1. BaC<sub>4</sub>Ca<sub>3</sub>O<sub>12</sub> (R32): DFT (r2SCAN) E<sub>f</sub> -2.42 eV per atom
2. FeMn<sub>2</sub>S<sub>4</sub> (Imma): DFT (r2SCAN) N(E<sub>F</sub>) 0.27 per eV per atom